Calculated properties

InGaZnO₄ (amorphous, quench rate = 270 K/ps), H atom (neighbours Ga at 1.55 Å (which has 3 O); nearest O at 2.71 and 2.74 Å) at interstitial H (charge -1; as H on metal; nearest metals Ga at 1.6 Å, Zn at 3.0 Å, In at 3.0 Å, Zn at 3.1 Å and Ga at 3.2 Å) by r2SCAN (remark: such values missed their lab check, which had only other elements; a learned potential made the glass; usually not the lowest form at this charge; includes a lasting rearrangement of the glass) → ²H quadrupolar coupling constant (C_Q) 0.079 MHz, electric field gradient asymmetry parameter 0.04